DFT results

## AlNb₄O₁₄SiSr₃Y (P2₁, No. 4)
a fit to the RPA's screening (on r2SCAN's bands) results
screening wave vector: 1.34 Å⁻¹